Relaxed structures from a DFT study of these cases:
- C on O's site with added H near the interface of amorphous HfO2 on amorphous InGa3Zn2O8
- C on O's site near the interface of amorphous HfO2 on amorphous InGa3Zn2O8

They can include metastable forms and reference structures, such as a clean host or a free molecule. Learned potentials proposed many of the starting structures, and made any amorphous part.

A periodic cell (CGa30HHf40In10O159Zn20, charge +3), relaxed in r2SCAN:
261
Lattice="11 0 0 0 11 0 0 0 25.96" pbc="T T T"
Ga 0.907 4.92 0.179
O 0.64 1.425 0.463
Ga 1.851 9.39 0.563
O 4.413 10.962 0.644
O 4.563 5.753 0.763
O 0.576 8.086 0.835
Zn 4.865 1.865 0.944
O 3.483 8.476 0.917
In 9.715 2.46 1.048
O 10.312 5.871 0.954
O 7.746 9.96 1.339
O 1.867 5.612 1.657
O 7.238 5.871 1.723
Zn 7.331 0.843 1.771
Zn 7.148 7.97 1.774
In 9.827 9.829 1.866
O 1.05 10.389 1.948
Zn 5.745 4.585 2.041
O 3.224 1.988 2.087
Ga 4.572 9.792 2.106
Ga 1.439 1.334 2.177
O 6.235 2.637 2.165
Zn 2.72 3.865 2.294
Ga 0.503 6.832 2.296
In 3.491 6.83 2.445
O 9.108 7.803 2.369
O 9.39 0.888 2.471
O 8.919 3.7 2.535
Ga 8.949 5.576 2.55
O 0.841 3.162 2.557
O 5.312 8.104 2.832
O 5.825 0.072 3.023
O 1.703 7.893 3.226
O 4.151 4.806 3.308
O 3.385 10.213 3.465
Zn 7.559 2.901 3.644
O 10.624 5.804 3.576
Zn 4.126 1.077 3.657
Ga 1.549 9.722 3.721
Ga 0.345 4.165 4.04
O 1.176 0.766 4.06
O 10.283 9.675 4.081
O 8.196 6.044 4.301
In 10.072 0.838 4.507
In 9.059 7.946 4.517
Ga 6.735 10.646 4.543
O 3.625 6.942 4.73
Ga 5.501 7.852 4.693
O 7.114 8.885 4.775
O 7.988 1.02 4.928
O 10.293 2.992 5.033
Ga 3.591 5.062 5.077
O 3.666 2.108 5.165
O 6.666 3.568 5.182
O 1.772 4.707 5.15
Ga 7.294 5.21 5.622
O 1.668 9.42 5.601
O 5.893 6.38 5.729
Ga 2.76 8.027 5.949
In 1.956 1.239 5.965
O 5.836 0.244 6.05
Zn 5.058 2.906 6.169
O 4.55 8.7 6.311
O 9.732 7.853 6.506
Zn 10.971 9.333 6.547
O 10.809 0.366 6.565
Ga 7.421 1.215 6.738
Ga 10.422 3.291 6.83
O 3.985 4.529 6.849
Zn 1.62 5.201 7.112
O 1.148 2.703 7.238
Ga 4.709 10.34 7.173
O 8.072 5.233 7.325
O 3.04 0.107 7.41
O 10.718 5.002 7.395
O 1.995 7.17 7.379
Zn 5.455 7.2 7.377
O 9.034 2.296 7.593
O 6.255 2.353 7.619
Ga 9.527 6.4 7.607
O 8.244 10.74 7.635
Ga 9.857 0.541 8.189
O 7.003 7.676 8.459
O 0.261 9.775 8.614
In 7.66 3.657 8.703
Ga 7.409 9.442 8.679
Ga 4.142 4.598 8.783
O 4.351 6.589 8.842
Ga 2.074 10.286 8.779
O 5.708 10.309 8.756
Zn 1.776 2.436 8.963
Zn 5.403 1.535 9.247
O 3.75 2.794 9.217
Ga 2.565 7.243 9.192
O 2.293 5.268 9.297
O 3.337 9.052 9.258
O 9.861 6.981 9.357
O 5.952 4.639 9.584
O 1.931 0.654 9.965
O 9.809 0.943 10.006
Ga 10.599 8.653 9.993
O 8.721 9.394 10.038
O 7.115 2.074 10.084
In 6.034 6.691 10.111
O 1.258 7.753 10.509
Ga 4.577 9.837 10.537
O 0.901 2.994 10.601
O 8.707 4.279 10.569
O 4.764 0.637 10.856
Ga 1.642 4.66 10.935
Ga 9.48 5.964 10.87
Ga 8.234 0.956 11.008
O 6.085 8.677 11.025
Zn 0.426 0.408 11.085
In 3.228 1.944 11.272
Zn 7.065 3.493 11.545
O 0.05 5.322 11.633
O 3.213 4.005 11.715
Ga 7.855 9.005 11.659
O 10.966 9.522 11.789
O 4.993 6.429 11.859
In 10.18 3.101 11.992
O 3.683 9.249 12.089
C 8.339 7.101 12.18
O 7.532 10.72 12.215
Ga 1.182 8.072 12.45
O 8.237 2.118 12.507
Ga 4.472 4.906 12.635
O 10.8 1.184 12.708
Zn 5.097 8.107 12.787
O 2.569 1.039 12.972
O 5.928 3.819 12.979
O 2.131 6.441 12.959
O 7.776 6.545 13.113
O 0.899 3.576 13.35
O 10.575 7.356 13.365
Zn 10.205 10.437 13.396
H 8.632 5.029 13.461
O 9.384 4.421 13.634
Zn 3.154 10.286 13.569
Hf 0.403 5.465 13.82
Hf 7.181 0.904 14.064
O 1.916 8.678 14.178
Hf 1.244 1.818 14.266
O 4.28 5.223 14.487
O 8.724 10.702 14.622
Hf 3.143 6.962 14.747
O 4.952 7.989 14.7
O 5.416 1.893 14.856
Zn 9.563 7.541 14.973
Hf 5.694 3.908 15.117
O 0.355 10.965 15.129
O 6.085 10.504 15.174
O 10.532 2.395 15.322
O 8.023 2.126 15.423
O 1.714 5.634 15.372
O 3.051 10.709 15.459
O 2.454 2.598 15.624
O 7.309 4.941 15.608
O 10.215 5.731 15.617
Hf 9.187 3.933 15.849
O 8.082 7.997 16.026
Hf 9.616 0.824 16.087
Hf 1.443 9.54 16.189
Hf 4.669 0.599 16.298
Hf 6.182 8.729 16.276
O 2.621 7.725 16.596
O 10.889 8.041 16.612
O 5.367 3.935 17.1
O 0.141 3.985 17.14
Hf 0.752 6.166 17.098
Hf 1.999 3.092 17.433
O 5.501 7.149 17.426
O 4.782 9.726 17.441
O 10.122 10.357 17.482
O 6.072 1.138 17.688
O 8.537 4.287 17.698
Hf 6.861 5.555 17.769
Hf 9.062 8.518 17.832
O 3.593 1.788 17.914
O 9.496 1.841 17.885
O 7.378 9.628 17.935
O 2.164 10.063 17.926
O 2.324 5.005 18.041
Hf 3.671 8.127 18.391
O 1.067 1.665 18.553
O 8.228 6.826 18.647
Hf 5.365 2.799 18.839
Hf 10.119 3.625 18.927
O 10.796 5.761 18.899
O 1.689 7.569 19.022
Hf 10.268 0.458 19.202
Hf 6.623 0.036 19.345
Hf 2.777 0.441 19.378
O 6.167 4.732 19.433
O 10.149 8.411 19.559
O 3.913 6.521 19.676
O 7.052 2.103 19.832
O 4.756 0.949 20.027
Hf 1.843 5.687 19.964
O 3.519 9.464 20.015
O 8.545 10.797 20.107
O 0.878 3.877 20.235
O 0.889 10.745 20.225
O 8.915 4.517 20.257
O 4.237 3.455 20.42
Hf 9.491 6.481 20.447
O 9.989 2.082 20.469
Hf 0.931 8.758 20.572
O 6.275 9.807 20.989
O 2.435 1.607 21.122
Hf 4.802 5.353 21.164
Hf 7.671 3.303 21.331
O 0.439 6.766 21.303
O 8.117 7.694 21.318
Hf 0.651 2.334 21.569
O 2.735 5.622 21.76
Hf 8.217 9.637 21.841
Hf 4.469 9.062 21.86
Hf 4.272 2.033 22.018
O 6.679 4.93 21.994
O 5.371 7.203 22.03
O 10.36 9.45 21.974
O 2.37 8.447 22.078
O 9.175 5.701 22.45
O 6.284 2.167 22.505
O 4.269 10.978 22.521
O 4.293 3.994 22.895
O 8.763 2.846 22.962
Hf 7.301 6.694 22.958
Hf 1.718 6.798 23.1
O 0.558 3.52 23.155
O 0.497 0.976 23.259
O 7.313 8.717 23.51
O 8.759 10.793 23.501
Hf 10.747 10.187 23.78
Hf 9.704 4.423 23.905
O 3.23 1.755 24.039
O 0.449 8.249 24.005
O 4.313 8.931 24.021
Hf 7.164 2.201 24.407
O 3.17 6.362 24.421
O 0.374 5.829 24.504
O 5.857 5.964 24.49
O 6.128 0.323 24.646
Hf 3.986 10.878 24.554
Hf 1.331 2.207 24.715
O 8.569 6.525 24.72
Hf 4.209 4.492 24.779
O 1.955 10.383 24.993
O 8.118 3.901 25.127
Hf 7.56 9.989 25.167
O 5.497 3.02 25.396
Hf 10.252 7.393 25.398
Hf 4.699 7.474 25.372
O 10.741 3.539 25.548
O 9.661 9.433 25.512
O 2.402 3.846 25.565
Zn 7.278 5.48 25.823
O 8.23 1.249 25.9
O 6.362 8.395 25.949

A periodic cell (CGa30HHf40In10O159Zn20, charge +1), relaxed in r2SCAN:
261
Lattice="11 0 0 0 11 0 0 0 25.96" pbc="T T T"
O 6.308 8.409 0.009
Ga 0.904 4.842 0.203
O 0.687 1.345 0.384
Ga 1.834 9.382 0.567
O 4.275 0.002 0.655
O 4.544 5.746 0.745
O 10.323 5.849 0.939
O 0.486 8.138 0.869
O 3.465 8.468 0.915
Zn 4.806 1.887 1.012
In 9.783 2.459 1.106
O 7.763 9.961 1.301
Zn 7.342 0.859 1.695
O 1.865 5.537 1.677
O 7.203 5.878 1.72
Zn 7.106 7.992 1.795
In 9.841 9.796 1.831
O 1.102 10.4 1.963
Ga 1.448 1.315 2.142
O 6.26 2.647 2.136
Zn 5.731 4.591 2.091
Ga 4.515 9.792 2.095
O 3.198 2.046 2.201
Ga 0.537 6.798 2.274
O 0.63 3.061 2.372
O 9.04 7.777 2.377
O 9.393 0.864 2.452
In 3.496 6.785 2.485
O 8.942 3.757 2.564
Ga 8.907 5.652 2.566
Zn 2.668 3.858 2.724
O 5.806 0.071 2.914
O 5.256 8.099 2.871
O 1.741 7.887 3.149
O 4.265 4.921 3.398
O 3.391 10.188 3.514
Zn 7.579 2.895 3.622
O 10.613 5.83 3.562
Zn 4.095 1.03 3.739
Ga 1.544 9.688 3.752
Ga 0.174 4.095 3.869
O 10.318 9.669 3.995
O 1.186 0.786 4.082
O 8.2 6.072 4.337
Ga 6.782 10.674 4.404
In 10.095 0.819 4.504
In 9.092 7.973 4.537
O 1.902 4.309 4.569
Ga 5.475 7.911 4.732
O 7.125 8.922 4.706
O 8.011 1.057 4.843
O 3.468 6.926 4.877
O 10.264 3.001 5.032
O 6.648 3.577 5.128
Ga 3.465 5.09 5.18
O 3.666 2.055 5.253
Ga 7.224 5.224 5.593
O 1.621 9.33 5.606
O 5.867 6.439 5.728
O 5.805 0.354 5.815
In 1.883 1.347 6.013
Ga 2.773 8.051 6.132
Zn 5.036 2.993 6.152
O 4.585 8.734 6.33
O 9.789 7.931 6.494
O 10.814 0.397 6.592
Ga 7.352 1.269 6.637
Zn 0.024 9.386 6.71
Ga 10.441 3.507 6.789
O 4.043 4.582 6.883
Ga 4.702 10.479 6.972
O 1.07 2.784 7.29
O 10.52 5.242 7.325
O 7.903 5.26 7.34
O 3.002 0.069 7.364
O 9.065 2.456 7.538
Zn 5.646 7.218 7.452
O 6.261 2.424 7.561
O 8.234 10.904 7.577
Ga 9.065 6.717 7.691
O 2.132 7.409 7.737
Ga 9.797 0.767 8.143
O 7.395 7.786 8.063
Zn 1.029 5.848 8.175
O 5.716 10.589 8.469
Ga 7.35 9.559 8.608
O 0.506 9.714 8.644
In 7.669 3.652 8.698
Ga 4.202 4.647 8.816
Ga 2.243 10.327 8.879
Zn 1.787 2.605 8.983
O 4.604 6.654 8.971
Zn 5.388 1.542 9.162
O 3.753 2.853 9.193
O 9.987 6.911 9.374
Ga 2.892 7.405 9.502
O 2.407 5.455 9.574
O 5.961 4.548 9.72
O 3.475 9.206 9.687
O 8.952 9.482 9.755
Ga 10.707 8.635 9.935
O 1.924 0.757 9.953
O 9.887 1.085 9.985
O 7.168 1.974 10.002
O 6.378 8.985 10.295
In 6.268 6.614 10.376
O 8.778 4.166 10.558
O 1.344 7.775 10.623
O 1.142 3.147 10.707
Ga 4.866 9.951 10.76
O 4.812 0.771 10.872
Ga 9.397 5.951 10.94
Ga 8.29 0.921 10.989
Zn 0.451 0.334 11.069
In 3.191 1.975 11.285
Ga 1.81 4.841 11.31
Ga 8.024 8.905 11.257
Zn 6.994 3.39 11.455
O 10.967 5.292 11.68
In 10.27 3.119 11.833
O 3.413 3.982 11.824
C 8.016 7.057 11.774
O 10.92 9.503 11.778
O 4.802 6.669 11.935
O 7.965 10.504 12.171
O 8.001 1.983 12.533
Ga 1.033 8.009 12.494
O 4.816 9.515 12.55
O 10.708 1.196 12.642
Ga 4.636 5.012 12.631
O 2.511 0.85 12.914
O 2.041 6.242 12.86
O 6.165 4.063 13.008
O 7.542 6.988 13.133
Zn 5.725 7.918 13.187
Zn 9.887 10.441 13.184
O 0.917 3.546 13.352
H 8.473 4.716 13.41
O 10.572 7.323 13.49
O 9.32 4.293 13.627
Zn 3.393 10.207 13.579
Hf 0.285 5.42 13.855
O 2.081 8.614 13.979
Hf 7.154 0.873 14.091
Hf 1.206 1.732 14.191
O 4.294 5.182 14.497
Zn 8.926 7.157 14.58
Hf 3.153 6.912 14.693
O 8.677 10.661 14.683
O 5.391 1.904 14.794
O 4.95 7.861 14.955
Hf 5.742 3.912 15.103
O 0.387 10.937 15.133
O 10.534 2.353 15.304
O 1.67 5.635 15.347
O 6.035 10.495 15.274
O 7.993 2.102 15.422
O 3.122 10.554 15.487
O 2.46 2.413 15.592
O 7.334 4.974 15.635
O 10.112 5.706 15.619
Hf 9.176 3.866 15.892
Hf 9.649 0.761 16.068
O 7.996 7.897 16.061
Hf 1.446 9.489 16.17
Hf 4.616 0.65 16.277
Hf 6.163 8.761 16.419
O 2.646 7.685 16.56
O 10.946 8.006 16.679
O 0.087 3.949 17.118
O 5.383 3.929 17.082
Hf 0.717 6.147 17.076
Hf 1.943 3.027 17.368
O 10.13 10.314 17.467
O 5.491 7.174 17.594
O 6.048 1.156 17.652
O 8.494 4.222 17.735
Hf 9.132 8.44 17.748
O 4.804 9.781 17.652
Hf 6.858 5.559 17.787
O 3.567 1.795 17.915
O 9.483 1.796 17.861
O 7.451 9.617 17.924
O 2.109 10.025 17.91
O 2.29 4.925 18.016
Hf 3.647 8.081 18.404
O 1.047 1.631 18.529
O 8.256 6.789 18.646
Hf 5.345 2.787 18.827
Hf 10.095 3.589 18.937
O 10.779 5.711 18.894
O 1.668 7.51 18.997
Hf 10.204 0.396 19.194
Hf 6.554 10.976 19.284
Hf 2.749 0.408 19.357
O 6.152 4.711 19.44
O 10.146 8.391 19.54
O 3.859 6.463 19.688
O 7.006 2.066 19.825
Hf 1.819 5.628 19.943
O 4.719 0.903 20
O 3.383 9.415 20.048
O 8.483 10.782 20.104
O 0.852 3.822 20.229
O 0.843 10.735 20.221
O 8.917 4.488 20.296
O 9.955 2.037 20.441
O 4.233 3.417 20.43
Hf 9.481 6.468 20.449
Hf 0.95 8.732 20.546
O 6.218 9.745 20.931
O 2.428 1.563 21.1
Hf 4.77 5.316 21.182
Hf 7.627 3.267 21.319
O 0.427 6.739 21.277
O 8.087 7.663 21.309
Hf 0.626 2.252 21.531
O 2.693 5.56 21.758
Hf 8.176 9.609 21.809
Hf 4.434 9.028 21.867
O 10.331 9.406 21.949
Hf 4.255 1.998 22.019
O 6.662 4.904 21.997
O 5.332 7.168 22.018
O 2.339 8.403 22.1
O 6.26 2.132 22.513
O 9.159 5.713 22.491
O 4.279 10.948 22.518
O 8.743 2.795 22.929
O 4.283 3.966 22.907
Hf 7.268 6.678 22.967
O 0.522 3.467 23.096
Hf 1.683 6.745 23.095
O 0.48 0.923 23.221
O 7.215 8.716 23.467
O 8.73 10.746 23.471
Hf 10.728 10.135 23.756
Hf 9.709 4.355 23.855
O 3.207 1.704 23.999
O 0.419 8.196 23.988
O 4.298 8.909 24.013
Hf 7.133 2.207 24.424
O 3.143 6.353 24.413
O 0.347 5.776 24.5
O 5.831 5.967 24.48
Hf 3.958 10.848 24.559
O 6.112 0.306 24.701
Hf 1.314 2.174 24.669
Hf 4.187 4.48 24.797
O 8.49 6.652 24.753
O 1.939 10.298 24.947
O 8.059 3.962 25.023
Hf 7.544 9.947 25.136
O 5.456 2.996 25.408
Hf 10.237 7.348 25.392
Hf 4.665 7.456 25.382
O 10.711 3.492 25.517
O 2.367 3.82 25.471
O 9.645 9.415 25.476
Zn 7.26 5.505 25.824
O 8.257 1.31 25.882

A periodic cell (CGa30HHf40In10O159Zn20, net moment 1 μB), relaxed in r2SCAN:
261
Lattice="11 0 0 0 11 0 0 0 25.96" pbc="T T T"
O 6.3 8.408 0.011
Ga 0.86 4.844 0.191
O 0.605 1.308 0.346
Ga 1.809 9.338 0.536
O 4.313 0.007 0.648
O 4.429 5.828 0.637
O 0.553 8.017 0.805
O 3.462 8.49 0.881
Zn 4.81 1.913 1.004
O 10.269 5.824 0.951
In 9.707 2.428 1.06
O 7.702 9.968 1.333
Zn 7.279 0.827 1.732
O 1.825 5.484 1.678
O 7.123 5.778 1.775
Zn 7.058 7.938 1.78
In 9.782 9.82 1.813
O 1.025 10.352 1.918
Ga 1.392 1.28 2.097
O 3.154 2.009 2.144
Ga 4.502 9.762 2.067
O 6.313 2.503 2.193
O 0.585 3.014 2.344
Ga 0.53 6.761 2.271
O 9.005 7.769 2.286
In 3.501 6.734 2.386
O 9.343 0.877 2.489
Ga 8.901 5.624 2.505
O 8.954 3.73 2.566
Zn 5.954 4.401 2.637
Zn 2.599 3.813 2.658
O 5.233 8.055 2.84
O 5.748 0.003 3.002
O 1.744 7.845 3.126
O 4.2 4.866 3.345
O 3.334 10.152 3.448
O 10.592 5.809 3.556
Zn 4.047 0.987 3.665
Zn 7.8 2.694 3.722
Ga 1.517 9.646 3.703
Ga 0.1 4.045 3.836
O 1.182 0.756 4.047
O 10.301 9.626 3.952
O 8.179 6.077 4.259
In 10.108 0.75 4.526
O 1.843 4.21 4.531
In 9.052 7.958 4.46
Ga 6.728 10.64 4.486
Ga 5.444 7.867 4.691
O 7.101 8.88 4.68
O 6.506 3.721 4.755
O 3.478 6.875 4.833
O 8.014 0.982 4.931
O 10.162 2.949 4.995
Ga 3.381 5.035 5.106
O 3.709 1.98 5.213
Ga 7.222 5.211 5.516
O 1.605 9.302 5.558
O 5.93 6.47 5.746
O 5.9 0.214 6.019
In 1.923 1.296 5.984
Zn 5.101 2.967 6.022
Ga 2.75 8.009 6.061
O 4.547 8.691 6.281
O 9.703 7.926 6.432
O 10.846 0.309 6.554
Zn 0.022 9.3 6.673
Ga 7.48 1.097 6.812
Ga 10.383 3.399 6.776
O 4.051 4.551 6.755
O 10.606 5.185 7.1
Ga 4.725 10.355 7.1
O 8.04 5.089 7.163
O 1.028 2.691 7.262
O 3.03 0.038 7.358
O 6.323 2.415 7.402
Zn 5.639 7.285 7.421
O 9.08 2.224 7.493
Ga 9.18 6.545 7.522
O 2.02 7.429 7.646
O 8.331 10.683 7.771
Ga 9.933 0.594 8.218
Zn 0.964 5.834 8.175
O 7.433 7.536 8.264
O 5.762 10.14 8.582
In 7.747 3.601 8.711
Ga 4.215 4.723 8.661
O 0.352 9.81 8.654
Ga 7.481 9.335 8.816
O 4.54 6.721 8.902
Ga 2.158 10.387 8.855
Zn 5.386 1.734 9.038
Zn 1.71 2.715 8.973
O 3.729 2.946 9.056
O 10.21 6.88 9.14
O 6.007 4.659 9.329
Ga 2.817 7.422 9.382
O 2.365 5.497 9.53
O 3.382 9.202 9.54
O 7.166 1.919 9.766
O 1.88 0.831 9.903
O 9.503 3.919 9.866
Ga 10.712 8.643 9.998
O 9.898 0.946 10.066
In 6.397 6.576 10.132
O 8.927 9.199 10.167
O 4.733 0.714 10.506
Ga 9.642 5.648 10.456
O 6.466 8.773 10.517
Ga 4.883 9.898 10.51
O 1.32 7.825 10.58
O 1.319 3.183 10.784
Ga 8.25 1.221 10.955
Zn 0.499 0.424 11.136
In 3.329 2.085 11.1
Ga 1.939 4.925 11.371
C 8.053 5.86 11.562
O 3.618 4.108 11.66
O 0.026 5.308 11.659
Ga 7.872 9.225 11.707
O 0.069 9.616 11.835
In 10.473 3.106 11.925
O 5.305 6.564 11.922
O 7.52 10.98 12.153
H 7.989 6.692 12.262
O 4.548 9.422 12.278
O 8.475 2.309 12.427
Ga 1.144 8.087 12.466
Zn 7.811 4.194 12.558
Ga 4.908 4.942 12.585
O 2.105 6.371 12.771
O 3.015 1.112 12.888
O 0.169 1.287 12.876
Zn 5.7 8.099 13.106
O 7.669 8.307 13.228
O 6.101 3.745 13.294
O 1.215 3.748 13.39
O 10.616 7.446 13.397
Zn 10.366 10.49 13.423
Zn 3.468 10.297 13.515
O 9.549 4.284 13.746
Hf 0.181 5.527 13.831
O 2.155 8.687 13.985
Hf 7.345 0.977 14.085
Hf 1.809 2.04 14.146
O 4.239 5.29 14.326
Zn 9.07 7.737 14.509
Hf 3.146 6.945 14.636
O 8.821 10.8 14.608
O 4.935 7.931 14.88
O 5.668 1.878 15.02
O 0.234 10.479 15.133
O 6.171 10.503 15.21
O 8.507 2.205 15.31
Hf 5.248 3.826 15.274
O 1.596 5.755 15.292
O 3.017 10.895 15.341
O 3.148 2.928 15.483
O 10.004 5.957 15.598
O 7.03 4.945 15.7
O 0.673 1.893 15.821
Hf 8.906 4.199 15.784
Hf 9.932 0.839 16.067
O 8.048 7.985 16.076
Hf 1.563 9.446 16.128
Hf 4.7 0.562 16.309
Hf 6.179 8.743 16.338
O 2.703 7.685 16.552
O 10.968 8.102 16.773
O 10.937 4.037 16.944
Hf 0.607 6.175 17.022
Hf 1.861 2.987 17.176
O 5.254 4 17.269
O 4.707 9.745 17.419
O 9.89 10.406 17.518
O 5.481 7.183 17.566
O 6.025 1.147 17.735
O 8.414 4.281 17.736
O 3.498 1.77 17.847
Hf 9.071 8.493 17.8
O 9.567 1.856 17.851
Hf 6.757 5.541 17.884
O 2.075 10.153 17.862
O 2.134 4.849 17.968
O 7.306 9.565 18.029
Hf 3.662 8.056 18.394
O 1.048 1.801 18.646
O 8.187 6.814 18.674
Hf 5.263 2.766 18.9
Hf 10.079 3.646 18.859
O 10.734 5.754 18.859
O 1.682 7.544 19.003
Hf 10.162 0.471 19.226
Hf 2.682 0.487 19.341
Hf 6.561 0.002 19.368
O 6.149 4.666 19.572
O 3.853 6.399 19.625
O 10.107 8.403 19.567
O 6.973 2.071 19.864
Hf 1.789 5.639 19.892
O 4.656 0.93 20.013
O 3.445 9.426 19.987
O 0.814 10.738 20.171
O 8.473 10.805 20.152
O 0.739 3.93 20.302
O 8.882 4.506 20.255
Hf 9.443 6.474 20.436
O 9.882 2.094 20.455
O 4.14 3.436 20.461
Hf 0.906 8.744 20.528
O 6.215 9.8 21.023
O 2.357 1.599 21.142
Hf 4.723 5.325 21.225
Hf 7.601 3.322 21.306
O 0.391 6.762 21.255
O 8.066 7.681 21.326
Hf 0.565 2.343 21.528
O 2.652 5.6 21.722
Hf 4.394 9.063 21.85
Hf 8.181 9.614 21.852
O 5.302 7.201 22.006
O 10.321 9.453 21.96
Hf 4.183 2.031 22.054
O 6.617 4.918 22.061
O 2.297 8.437 22.079
O 6.201 2.166 22.512
O 9.13 5.706 22.46
O 4.203 10.978 22.515
O 4.22 4.002 22.933
O 8.668 2.855 22.965
Hf 7.263 6.673 22.975
O 0.454 3.505 23.132
Hf 1.629 6.763 23.064
O 0.442 0.949 23.216
O 7.289 8.69 23.537
O 8.727 10.761 23.509
Hf 10.719 10.16 23.775
Hf 9.617 4.412 23.924
O 3.16 1.72 24.027
O 0.337 8.194 23.972
O 4.28 8.947 23.983
O 3.118 6.388 24.336
Hf 7.089 2.199 24.407
O 0.318 5.792 24.518
O 5.822 5.974 24.474
Hf 3.924 10.865 24.557
O 6.073 0.305 24.651
Hf 1.255 2.196 24.654
Hf 4.135 4.514 24.841
O 8.5 6.449 24.758
O 1.903 10.279 24.933
O 8.043 3.872 25.159
Hf 7.521 9.992 25.17
Hf 4.654 7.474 25.327
O 5.423 3.013 25.412
Hf 10.185 7.348 25.403
O 10.675 3.493 25.526
O 2.325 3.827 25.48
O 9.628 9.409 25.529
O 8.209 1.222 25.858
Zn 7.125 5.401 25.876
